According to r²SCAN, ordered AgAlSe₁.₅S₀.₅ in C2, #5 (remark: signs depend on the cell's orientation) has an ionic contribution to the clamped EO tensor element r43 of -1.03 pm/V, an ionic contribution to the clamped EO tensor element r12 of 1.06 pm/V, an ionic contribution to the clamped EO tensor element r61 of 0.82 pm/V, an ionic contribution to the clamped EO tensor element r32 of -0.59 pm/V, an ionic contribution to the clamped EO tensor element r63 of -0.62 pm/V and an ionic contribution to the clamped EO tensor element r52 of -0.45 pm/V.
According to r2SCAN + spin-orbit coupling, AuSiP in R3m, #160 (remark: The undoped crystal's own electrons and holes change the coefficient by 10 μV/K or more up to 10¹⁹ per cm³ at 900 K, and the second set's often at heavier doping and lower temperature too. Those values hang on the gap, and on giving electrons and holes the same relaxation time. r2SCAN usually makes a gap too narrow. HSE06 gives these bands a gap of 1.34 eV) has a Seebeck coefficient S of the undoped material at 600 K of -466 uV/K and a Seebeck coefficient S of the undoped material at 900 K of -304 uV/K.
At the r²SCAN level, zinc beryllium selenide (Zn₃BeSe₄) in P-43m, #215 shows a per-axis rms displacement of Zn atoms from equilibrium at 298 K of 0.105 Å, a per-axis rms displacement of Be atoms from equilibrium at 298 K of 0.104 Å and a per-axis rms displacement of Se atoms from equilibrium at 298 K of 0.089 Å.
According to r2SCAN + spin-orbit coupling, wurtz-kesterite Ag₂CdSnS₄ (remark: The undoped crystal's own electrons and holes change the coefficient by 10 μV/K or more up to 10¹⁸ per cm³ at 900 K, and the second set's often at heavier doping and lower temperature too. Those values hang on the gap, and on giving electrons and holes the same relaxation time. r2SCAN usually makes a gap too narrow. HSE06 gives these bands a gap of 1.59 eV) has an intrinsic charge-carrier density (ni, 600 K) of 4.1e+15 per cm³ and an intrinsic charge-carrier density (ni, 900 K) of 1.7e+17 per cm³.